First-principles data

## Bi4Se3S3 (Pmc21)
Kwant, on bands from HSE06 with spin-orbit coupling results
peak forward tunneling current density: -2.5 log₁₀ of A/cm²
zero-bias specific tunnel resistance: 0.2 log₁₀ of Ω cm²
J_tunnel at 0.3 V reverse bias: 1.9 log₁₀ of A/cm²